DFT results

1. low-cristobalite SiO2(101) with 4.9 single silanol groups per square nanometre, reaction O-Fe(iPr-amd)* + NH3 → O-Fe(NH2)* + HiPr-amd (co-reactant's ligand exchange; following O-H* + Fe(iPr-amd)2 → O-Fe(iPr-amd)* + HiPr-amd; the grafted Fe is bonded to one O and one OH of the surface; iPr-amd = N,N'-diisopropylacetamidinato), 1.63 nm² simulation cell: r2SCAN+rVV10 Bader charge of the reacting Fe atom at the transition state 1.36 e, Bader charge of the reacting H atom at the transition state 0.51 e